Relaxed structures from a DFT study of these cases:
- TiI4 adsorbed on a full inhibitor layer of aniline (bound by aniline → C6H6N* + ½ H2; 5.4 per nm²) on bare Cu(111)
- the reaction TiI4 → TiI3* + I* at a full inhibitor layer of aniline (bound by aniline → C6H6N* + ½ H2; 5.4 per nm²) on bare Cu(111)
- the reaction [C6H6N]* + TiI4 → I* + [C6H6N]TiI3 at a full inhibitor layer of aniline (bound by aniline → C6H6N* + ½ H2; 5.4 per nm²) on bare Cu(111)
- TiI4 adsorbed on a full inhibitor layer of aniline (bound by aniline → C6H6N* + ½ H2; 5.4 per nm²), less one molecule per cell, on bare Cu(111)
- the reaction TiI4 → TiI3* + I* at a full inhibitor layer of aniline (bound by aniline → C6H6N* + ½ H2; 5.4 per nm²), less one molecule per cell, on bare Cu(111)
- the reaction [C6H6N]* + TiI4 → I* + [C6H6N]TiI3 at a full inhibitor layer of aniline (bound by aniline → C6H6N* + ½ H2; 5.4 per nm²), less one molecule per cell, on bare Cu(111)

They can include metastable forms and reference structures, such as a clean host or a free molecule. Learned potentials proposed many of the starting structures, and made any amorphous part.

A slab (C42Cu108H42N7), relaxed in r2SCAN+rVV10 with the first 54 atoms held:
199
Lattice="13.0813 0 0 -6.5407 11.3288 0 0 0 27.5" pbc="T T F"
Cu 2.907 0 6
Cu 7.267 0 6
Cu 11.628 0 6
Cu 0.727 1.259 6
Cu 5.087 1.259 6
Cu 9.448 1.259 6
Cu -1.454 2.518 6
Cu 2.907 2.518 6
Cu 7.267 2.518 6
Cu 0.727 3.776 6
Cu 5.087 3.776 6
Cu 9.448 3.776 6
Cu -1.454 5.035 6
Cu 2.907 5.035 6
Cu 7.267 5.035 6
Cu -3.634 6.294 6
Cu 0.727 6.294 6
Cu 5.087 6.294 6
Cu -1.454 7.553 6
Cu 2.907 7.553 6
Cu 7.267 7.553 6
Cu -3.634 8.811 6
Cu 0.727 8.811 6
Cu 5.087 8.811 6
Cu -5.814 10.07 6
Cu -1.453 10.07 6
Cu 2.907 10.07 6
Cu 1.454 0 8.055
Cu 5.814 0 8.055
Cu 10.174 0 8.055
Cu -0.727 1.259 8.055
Cu 3.634 1.259 8.055
Cu 7.994 1.259 8.055
Cu 1.454 2.518 8.055
Cu 5.814 2.518 8.055
Cu 10.174 2.518 8.055
Cu -0.727 3.776 8.055
Cu 3.634 3.776 8.055
Cu 7.994 3.776 8.055
Cu -2.907 5.035 8.055
Cu 1.454 5.035 8.055
Cu 5.814 5.035 8.055
Cu -0.727 6.294 8.055
Cu 3.634 6.294 8.055
Cu 7.994 6.294 8.055
Cu -2.907 7.553 8.055
Cu 1.454 7.553 8.055
Cu 5.814 7.553 8.055
Cu -5.087 8.811 8.055
Cu -0.727 8.811 8.055
Cu 3.634 8.811 8.055
Cu -2.907 10.07 8.055
Cu 1.454 10.07 8.055
Cu 5.814 10.07 8.055
Cu 6.535 1.209 10.097
Cu 10.893 1.232 10.074
Cu 2.175 1.28 10.137
Cu -0.001 2.476 10.111
Cu 4.346 2.5 10.086
Cu 8.713 2.515 10.065
Cu 6.488 3.747 10.094
Cu 2.175 3.779 10.112
Cu 10.906 3.754 10.072
Cu 4.32 5.002 10.137
Cu 8.731 5.03 10.091
Cu 0.005 5.056 10.093
Cu -2.217 6.281 10.108
Cu 2.187 6.316 10.132
Cu 6.551 6.28 10.086
Cu 4.361 7.538 10.084
Cu 0.028 7.551 10.15
Cu -2.186 8.79 10.08
Cu 2.175 8.8 10.095
Cu -0.032 10.048 10.143
Cu 4.387 10.034 10.079
Cu -4.354 10.056 10.113
Cu -6.523 11.319 10.099
Cu -2.224 11.302 10.128
Cu 2.146 11.327 10.07
Cu -4.358 7.554 10.161
Cu 6.535 8.746 10.165
Cu 7.258 4.94 12.033
Cu 2.931 10.158 11.997
Cu 11.623 0.003 12.09
Cu 5.099 1.215 12.062
Cu 9.452 1.269 12.093
Cu 7.286 2.461 12.062
Cu 11.601 2.49 12.119
Cu 0.672 3.739 12.061
Cu 9.465 3.729 12.102
Cu -1.479 4.987 12.087
Cu 5.112 6.237 12.054
Cu -1.432 7.492 12.062
Cu 7.251 10.012 12.07
Cu 2.816 0.084 12.189
Cu 2.958 2.602 12.168
Cu 5.116 3.735 12.248
Cu 2.815 5.13 12.186
Cu 9.455 6.241 12.25
Cu 3.009 7.636 12.153
Cu -3.604 8.809 12.182
Cu 0.795 8.815 12.214
Cu 5.144 8.799 12.246
Cu -1.518 10.029 12.162
Cu 0.712 11.321 12.241
Cu 0.668 1.247 12.272
Cu 0.693 6.295 12.255
Cu 7.283 7.43 12.293
N 3.954 3.315 13.832
H 7.502 4.214 13.845
N 3.944 8.426 13.807
N -2.599 9.487 13.817
N 0.696 10.13 13.828
N 1.816 0.771 13.856
N 1.815 5.878 13.863
N 8.394 6.797 13.892
H 0.301 3.637 14.102
H 3.47 4.171 14.102
H 2.322 6.715 14.144
H -1.553 6.973 14.058
H 3.471 9.293 14.063
H 7.266 9.614 14.059
H -0.207 9.74 14.096
H -3.031 10.359 14.12
H 5.403 1.023 14.17
H 2.255 1.638 14.159
H 5.211 6.038 14.219
H 8.978 0.799 14.335
H -4.329 7.67 14.273
C 7.865 4.576 14.815
C 1.448 0.087 15.026
C 4.349 2.706 15.035
C 0.592 4.108 15.047
C 1.36 5.277 15.042
C 8.29 5.899 14.966
C -1.688 7.521 14.997
C 4.366 7.864 15.024
C -2.236 8.808 14.994
C -5.63 10.126 15.01
C 1.363 10.396 15.037
C 5.086 1.521 15.091
C 4.989 6.618 15.121
C 8.765 0.16 15.193
H 7.5 2.666 15.703
C 7.844 3.679 15.872
H -1.018 5.855 16.144
H 6.799 8.429 16.127
H 0.426 8.755 16.068
H 3.741 9.577 16.146
H -0.451 2.636 16.19
C 0.15 3.536 16.231
H 3.406 4.215 16.239
C -1.377 6.872 16.18
C 4.149 8.58 16.209
C -2.456 9.419 16.239
C 7.177 9.441 16.181
C 1.068 9.623 16.174
H 6.04 0.066 16.329
C 1.672 0.677 16.279
C 5.463 0.977 16.31
H 2.104 1.669 16.325
C 3.986 3.303 16.253
C 1.678 5.851 16.286
C 8.642 6.304 16.263
H 2.269 6.76 16.316
H -2.906 10.402 16.272
C 9.261 0.506 16.445
H 5.853 5.148 16.404
C 5.355 6.104 16.357
H -4.129 7.328 16.43
H 9.899 1.378 16.535
C 8.228 4.091 17.143
C 8.614 5.415 17.325
C -1.561 7.506 17.404
C 4.479 8.049 17.444
C -2.108 8.784 17.422
C -5.683 10.041 17.417
C 1.54 9.99 17.423
C 1.369 0.004 17.453
C 5.112 1.587 17.508
C 4.369 2.76 17.468
C 0.487 4.104 17.457
C 1.256 5.265 17.47
C 5.083 6.8 17.529
C 2.362 11.105 17.573
H 8.204 3.393 17.971
H 8.907 5.768 18.308
H -1.309 6.992 18.324
H 4.287 8.635 18.336
H 1.266 9.39 18.284
H 7.18 9.499 18.33
H 1.559 0.494 18.402
H 4.077 3.264 18.383
H 0.151 3.651 18.381
H 1.528 5.73 18.411
H -2.286 9.296 18.361
H 5.421 1.15 18.45
H 5.367 6.379 18.487
H 9.269 0.066 18.551

A slab (C42Cu108H42I4N7Ti, net moment 0.9 μB), relaxed in r2SCAN+rVV10 with the first 54 atoms held:
204
Lattice="13.0813 0 0 -6.5407 11.3288 0 0 0 30" pbc="T T F"
Cu 2.907 0 6
Cu 7.267 0 6
Cu 11.628 0 6
Cu 0.727 1.259 6
Cu 5.087 1.259 6
Cu 9.448 1.259 6
Cu -1.454 2.518 6
Cu 2.907 2.518 6
Cu 7.267 2.518 6
Cu 0.727 3.776 6
Cu 5.087 3.776 6
Cu 9.448 3.776 6
Cu -1.454 5.035 6
Cu 2.907 5.035 6
Cu 7.267 5.035 6
Cu -3.634 6.294 6
Cu 0.727 6.294 6
Cu 5.087 6.294 6
Cu -1.454 7.553 6
Cu 2.907 7.553 6
Cu 7.267 7.553 6
Cu -3.634 8.811 6
Cu 0.727 8.811 6
Cu 5.087 8.811 6
Cu -5.814 10.07 6
Cu -1.453 10.07 6
Cu 2.907 10.07 6
Cu 1.454 0 8.056
Cu 5.814 0 8.056
Cu 10.174 0 8.056
Cu -0.727 1.259 8.056
Cu 3.634 1.259 8.056
Cu 7.994 1.259 8.056
Cu 1.454 2.518 8.056
Cu 5.814 2.518 8.056
Cu 10.174 2.518 8.056
Cu -0.727 3.776 8.056
Cu 3.634 3.776 8.056
Cu 7.994 3.776 8.056
Cu -2.907 5.035 8.056
Cu 1.454 5.035 8.056
Cu 5.814 5.035 8.056
Cu -0.727 6.294 8.056
Cu 3.634 6.294 8.056
Cu 7.994 6.294 8.056
Cu -2.907 7.553 8.056
Cu 1.454 7.553 8.056
Cu 5.814 7.553 8.056
Cu -5.087 8.811 8.056
Cu -0.727 8.811 8.056
Cu 3.634 8.811 8.056
Cu -2.907 10.07 8.056
Cu 1.454 10.07 8.056
Cu 5.814 10.07 8.056
Cu 6.535 1.209 10.092
Cu 10.897 1.242 10.08
Cu 2.178 1.279 10.13
Cu -0.004 2.479 10.125
Cu 4.348 2.499 10.081
Cu 8.715 2.519 10.068
Cu 2.177 3.783 10.107
Cu 6.488 3.751 10.091
Cu 10.905 3.753 10.078
Cu 4.32 5.006 10.131
Cu 8.727 5.025 10.106
Cu -0.009 5.053 10.117
Cu -2.22 6.266 10.129
Cu 2.185 6.315 10.131
Cu 6.549 6.282 10.087
Cu 4.36 7.54 10.084
Cu -2.185 8.787 10.075
Cu 2.174 8.797 10.094
Cu -0.032 10.044 10.141
Cu 4.383 10.033 10.07
Cu -4.351 10.052 10.111
Cu -6.519 11.319 10.096
Cu -2.222 11.298 10.124
Cu 2.146 11.327 10.063
Cu -4.358 7.55 10.16
Cu 0.029 7.549 10.151
Cu 6.534 8.749 10.163
Cu 2.927 10.158 11.99
Cu 5.093 1.214 12.054
Cu 9.435 1.252 12.072
Cu 11.629 2.448 12.132
Cu 7.259 2.466 12.064
Cu 0.706 3.743 12.068
Cu 9.4 3.73 12.109
Cu 7.236 4.941 12.054
Cu -1.47 5.005 12.132
Cu 5.105 6.244 12.055
Cu -1.428 7.497 12.058
Cu 7.263 10.009 12.071
Cu 5.094 11.307 12.074
Cu 2.835 0.07 12.18
Cu 2.955 2.599 12.157
Cu 5.104 3.741 12.224
Cu 2.833 5.144 12.187
Cu 3.02 7.653 12.158
Cu -3.595 8.8 12.176
Cu 0.801 8.821 12.216
Cu 5.148 8.802 12.244
Cu -1.509 10.024 12.162
Cu 0.701 11.326 12.229
Cu 0.696 1.23 12.267
Cu 0.708 6.299 12.274
Cu 9.408 6.256 12.259
Cu 7.258 7.441 12.286
N 1.84 0.742 13.847
N 3.956 3.324 13.809
N 3.961 8.487 13.822
N -2.575 9.457 13.817
N 0.717 10.164 13.827
N 1.9 5.932 13.864
N 8.261 6.88 13.941
H -1.424 6.981 14.033
H 3.495 9.371 14.029
H 5.36 1 14.134
H 2.293 1.603 14.15
H 3.47 4.176 14.085
H 6.807 4.566 14.091
H 2.369 6.809 14.087
H 7.28 9.587 14.061
H -0.172 9.748 14.105
H -3.027 10.315 14.13
H 8.92 0.911 14.297
H 0.739 3.54 14.315
I 10.79 3.639 14.3
H -4.349 7.715 14.288
H 5.056 6.065 14.429
C 7.461 4.774 14.942
C 1.499 0.048 15.021
C 4.344 2.705 15.008
C 8.161 5.998 15
C -1.573 7.521 14.975
C -2.175 8.783 14.985
C -5.581 10.089 15.011
C 1.376 10.479 15.03
C 5.049 1.501 15.057
C 1.545 5.375 15.102
C 4.376 8.006 15.079
C 8.736 0.278 15.165
C 0.934 4.125 15.215
C 4.908 6.731 15.281
H 7.025 2.885 15.843
C 7.553 3.826 15.942
H 3.877 9.852 16.045
H -0.801 5.885 16.109
H 6.877 8.388 16.142
H 0.499 8.828 16.093
C 4 3.308 16.227
H 3.455 4.241 16.221
C 8.83 6.282 16.203
C -1.213 6.883 16.153
H 2.295 7.053 16.232
C 4.217 8.838 16.197
C -2.41 9.374 16.237
C 7.26 9.399 16.187
C 1.112 9.718 16.181
H 5.961 0.013 16.289
C 1.761 0.63 16.27
C 5.402 0.935 16.274
H 2.209 1.614 16.307
C 1.82 6.08 16.288
H -2.906 10.334 16.281
C 9.231 0.654 16.408
H -3.797 7.251 16.35
H 9.862 1.533 16.48
H 0.046 2.669 16.507
C 0.556 3.624 16.454
C 5.218 6.299 16.567
H 5.613 5.303 16.711
C 8.395 4.038 17.041
C 9.01 5.292 17.154
C 4.336 2.73 17.438
C -1.413 7.5 17.384
C -2.022 8.75 17.413
C -5.579 9.998 17.42
C 1.573 10.122 17.423
C -5.063 11.287 17.45
C 5.046 1.537 17.475
C 1.491 5.552 17.525
C 4.503 8.393 17.474
C 0.837 4.326 17.621
C 2.361 11.264 17.552
H 8.653 3.201 17.689
C 5 7.111 17.673
H 9.8 5.475 17.901
H -1.124 6.999 18.3
H 4.356 9.065 18.312
H 1.321 9.53 18.296
H 7.299 9.456 18.334
H 1.688 0.444 18.396
H 5.328 1.083 18.418
H 4.037 3.225 18.352
H 1.729 6.117 18.419
H -2.222 9.241 18.358
H 9.264 0.254 18.522
H 0.547 3.924 18.584
H 5.224 6.748 18.669
Ti 8.34 4.981 19.402
I 10.416 3.578 20.191
I 6.166 3.972 20.349
I 8.676 7.393 20.281
